Calculated properties

* HfCl4 [P2/c]: r²SCAN+rVV10 shifted to the HSE06 gap static refractive index n(0) 1.87, high-frequency dielectric constant ε_∞ 3.50, n at 589 nm 1.91, long-wavelength refractive-index anisotropy 0.074, birefringence at 589 nm 0.084, V_d 30
* La₄FeOS₆ [Cm]: r²SCAN shifted to the HSE06 gap static refractive index n(0) 2.46, high-frequency dielectric constant ε_∞ 6.07, n at 589 nm 2.64, long-wavelength refractive-index anisotropy 0.024, birefringence at 589 nm 0.182, threshold energy for direct absorption of 1 per micrometer 2.30 eV
* Ba₂Cu₃O₄F₂ [I4/mmm]: r²SCAN shifted to the HSE06 gap static refractive index n(0) 2.01, high-frequency dielectric constant ε_∞ 4.06, n at 589 nm 2.12, long-wavelength refractive-index anisotropy 0.400, birefringence at 589 nm 0.517, threshold energy for direct absorption of 1 per micrometer 3.51 eV
* C₁₃H₁₁NO₅ [P1̄]: r²SCAN+rVV10 shifted to the HSE06 gap static refractive index n(0) 1.80, high-frequency dielectric constant ε_∞ 3.25, n at 589 nm 1.88, long-wavelength refractive-index anisotropy 0.422, birefringence at 589 nm 0.492, V_d 13
* YSF [Pnma]: r²SCAN shifted to the HSE06 gap static refractive index n(0) 2.04, high-frequency dielectric constant ε_∞ 4.17, n at 589 nm 2.11, long-wavelength refractive-index anisotropy 0.337, birefringence at 589 nm 0.401, V_d 20
* NaYTe2 [R-3m]: r²SCAN shifted to the HSE06 gap + SOC static refractive index n(0) 2.57, high-frequency dielectric constant ε_∞ 6.59, n at 589 nm 2.87, long-wavelength refractive-index anisotropy 0.158, birefringence at 589 nm 0.281, threshold energy for direct absorption of 1 per micrometer 2.68 eV
* C3H10Br3HgN [P21/c]: r²SCAN+rVV10 shifted to the HSE06 gap static refractive index n(0) 1.79, high-frequency dielectric constant ε_∞ 3.20, n at 589 nm 1.84, long-wavelength refractive-index anisotropy 0.124, birefringence at 589 nm 0.157, V_d 19
* C₁₈H₁₆BrN [P1̄]: r²SCAN+rVV10 shifted to the HSE06 gap static refractive index n(0) 1.82, high-frequency dielectric constant ε_∞ 3.30, n at 589 nm 1.87, long-wavelength refractive-index anisotropy 0.328, birefringence at 589 nm 0.373, V_d 23
* Ca₂ErUO₆ [R3]: r²SCAN+U shifted to the HSE06 gap static refractive index n(0) 1.93, high-frequency dielectric constant ε_∞ 3.72, n at 589 nm 1.96, long-wavelength refractive-index anisotropy 0.016, birefringence at 589 nm 0.016, V_d 37
* CsAgDyCl₅ [C2/c]: r²SCAN+rVV10 shifted to the HSE06 gap static refractive index n(0) 1.72, high-frequency dielectric constant ε_∞ 2.96, n at 589 nm 1.75, long-wavelength refractive-index anisotropy 0.036, birefringence at 589 nm 0.040, V_d 37
* C4H2KN5O6 [P21/c]: r²SCAN+rVV10 shifted to the HSE06 gap static refractive index n(0) 1.89, high-frequency dielectric constant ε_∞ 3.59, n at 589 nm 2.03, long-wavelength refractive-index anisotropy 0.308, birefringence at 589 nm 0.365, V_d 5.9
* HgFe₂S₂ [I4/mmm]: r²SCAN+rVV10 shifted to the HSE06 gap static refractive index n(0) 2.90, high-frequency dielectric constant ε_∞ 8.40, n at 589 nm 3.49, long-wavelength refractive-index anisotropy 0.753, birefringence at 589 nm 1.208, threshold energy for direct absorption of 1 per micrometer 1.55 eV
* LiAm(CN₂)₂ [P2₁/m]: r²SCAN shifted to the HSE06 gap static refractive index n(0) 2.18, high-frequency dielectric constant ε_∞ 4.75, n at 589 nm 2.51, long-wavelength refractive-index anisotropy 0.386, birefringence at 589 nm 0.494, threshold energy for direct absorption of 1 per micrometer 2.20 eV
* V3O4F2 [C2/m]: r²SCAN+U shifted to the HSE06 gap static refractive index n(0) 2.37, high-frequency dielectric constant ε_∞ 5.60, n at 589 nm 3.10, long-wavelength refractive-index anisotropy 0.472, birefringence at 589 nm 1.333, threshold energy for direct absorption of 1 per micrometer 2.03 eV
* KFeCl₃ [C2/m]: r²SCAN+U+rVV10 shifted to the HSE06 gap static refractive index n(0) 1.68, high-frequency dielectric constant ε_∞ 2.82, n at 589 nm 1.71, long-wavelength refractive-index anisotropy 0.054, birefringence at 589 nm 0.060, V_d 36
* SbTeBr [P3m1]: r²SCAN+rVV10 shifted to the HSE06 gap static refractive index n(0) 3.39, high-frequency dielectric constant ε_∞ 11.5, n at 589 nm 4.30, long-wavelength refractive-index anisotropy 0.313, birefringence at 589 nm 0.989, threshold energy for direct absorption of 1 per micrometer 1.57 eV
* Rb3Ce2HoS6 [C2/m]: r²SCAN+rVV10 shifted to the HSE06 gap static refractive index n(0) 2.00, high-frequency dielectric constant ε_∞ 3.99, n at 589 nm 2.05, long-wavelength refractive-index anisotropy 0.085, birefringence at 589 nm 0.101, V_d 23
* RbAuC₂ [P4/mmm]: r²SCAN shifted to the HSE06 gap static refractive index n(0) 1.96, high-frequency dielectric constant ε_∞ 3.86, n at 589 nm 2.09, long-wavelength refractive-index anisotropy 0.688, birefringence at 589 nm 0.901, threshold energy for direct absorption of 1 per micrometer 3.09 eV
* Ca4BiAsO [I4mm]: r²SCAN shifted to the HSE06 gap static refractive index n(0) 2.74, high-frequency dielectric constant ε_∞ 7.52, n at 589 nm 3.25, long-wavelength refractive-index anisotropy 0.062, birefringence at 589 nm 0.284, threshold energy for direct absorption of 1 per micrometer 1.94 eV
* Tl₂Fe₂Cl₇ [Cm]: r²SCAN+U+rVV10 shifted to the HSE06 gap static refractive index n(0) 1.87, high-frequency dielectric constant ε_∞ 3.49, n at 589 nm 1.94, long-wavelength refractive-index anisotropy 0.018, birefringence at 589 nm 0.026, threshold energy for direct absorption of 1 per micrometer 2.90 eV
* BaNb₂O₃(AsO₄)₂ [R3̄m]: r²SCAN shifted to the HSE06 gap static refractive index n(0) 1.92, high-frequency dielectric constant ε_∞ 3.68, n at 589 nm 1.97, long-wavelength refractive-index anisotropy 0.025, birefringence at 589 nm 0.040, V_d 23
* Cs3Sm2TbS6 [C2/m]: r²SCAN+rVV10 shifted to the HSE06 gap static refractive index n(0) 2.18, high-frequency dielectric constant ε_∞ 4.76, n at 589 nm 2.29, long-wavelength refractive-index anisotropy 0.067, birefringence at 589 nm 0.085, V_d 14
* AcBiO4 [I41/a]: r²SCAN shifted to the HSE06 gap static refractive index n(0) 2.12, high-frequency dielectric constant ε_∞ 4.51, n at 589 nm 2.25, long-wavelength refractive-index anisotropy 0.036, birefringence at 589 nm 0.024, threshold energy for direct absorption of 1 per micrometer 2.71 eV
* CaMgGeCl₆ [P4₂nm]: r²SCAN+rVV10 shifted to the HSE06 gap static refractive index n(0) 1.89, high-frequency dielectric constant ε_∞ 3.55, n at 589 nm 1.94, long-wavelength refractive-index anisotropy 0.035, birefringence at 589 nm 0.035, V_d 24
* Cs2NaAlH6 [R-3m]: r²SCAN shifted to the HSE06 gap static refractive index n(0) 1.81, high-frequency dielectric constant ε_∞ 3.27, n at 589 nm 1.86, long-wavelength refractive-index anisotropy 0.011, birefringence at 589 nm 0.012, V_d 24
* C₂₈H₈F₁₀S₄ [P1̄]: r²SCAN+rVV10 shifted to the HSE06 gap static refractive index n(0) 2.19, high-frequency dielectric constant ε_∞ 4.78, long-wavelength refractive-index anisotropy 1.224, birefringence at 589 nm 3.504, threshold energy for direct absorption of 1 per micrometer 1.94 eV, computed blueshift of the absorption onset from the bandgap 0.09 eV
* NpSeI [Pmmn]: r²SCAN+rVV10 shifted to the HSE06 gap static refractive index n(0) 2.35, high-frequency dielectric constant ε_∞ 5.53, n at 589 nm 2.67, long-wavelength refractive-index anisotropy 0.264, birefringence at 589 nm 0.602, threshold energy for direct absorption of 1 per micrometer 2.34 eV
* BaZr(PO₄)₂ [P3̄]: r²SCAN shifted to the HSE06 gap static refractive index n(0) 1.69, high-frequency dielectric constant ε_∞ 2.87, n at 589 nm 1.71, long-wavelength refractive-index anisotropy 0.028, birefringence at 589 nm 0.029, V_d 52
* AcScNpO6 [P-31c]: r²SCAN shifted to the HSE06 gap static refractive index n(0) 2.00, high-frequency dielectric constant ε_∞ 3.99, n at 589 nm 2.04, long-wavelength refractive-index anisotropy 0.107, birefringence at 589 nm 0.118, V_d 30
* Ru(HF₂)F₃ [C2/c]: r²SCAN+rVV10 shifted to the HSE06 gap static refractive index n(0) 1.72, high-frequency dielectric constant ε_∞ 2.94, n at 589 nm 1.76, long-wavelength refractive-index anisotropy 0.230, birefringence at 589 nm 0.269, V_d 20
* Li₆Fe₅O₁₂ [C2]: r²SCAN+U shifted to the HSE06 gap static refractive index n(0) 2.71, high-frequency dielectric constant ε_∞ 7.34, n at 589 nm 3.16, long-wavelength refractive-index anisotropy 0.489, birefringence at 589 nm 1.375, threshold energy for direct absorption of 1 per micrometer 1.57 eV
* C₁₅H₆F₄INO [P2₁]: r²SCAN+rVV10 shifted to the HSE06 gap static refractive index n(0) 1.87, high-frequency dielectric constant ε_∞ 3.49, n at 589 nm 1.94, long-wavelength refractive-index anisotropy 0.247, birefringence at 589 nm 0.285, V_d 15